Se3 Tl1 Y1 [R3m, No. 160] by HLE16 => calculated direct gap Eg,dir 0.607 eV
Y2LuCd3 [P-3m1] by DFT (PBEsol) => ΔEf -0.35 eV atom⁻¹
Ga3 S4 Te4 Tl1 [P1, No. 1] by DFT (PBEsol) => average electron effective mass 0.31 m_e
zinc blende ZnSe by DD-r2SCANH => calculated band gap 2.68 eV; vs measured: band gap 2.82 eV